Simulation summary

r2SCAN meta-GGA gives LuCoGeH in P4/nmm a magnetic moment per atom of 0.00 μB/atom.